Simulation summary

formula  symmetry  theory  E_vac − EF [eV]
TaW₄ (100) surface  #87  r2SCAN meta-GGA  4.38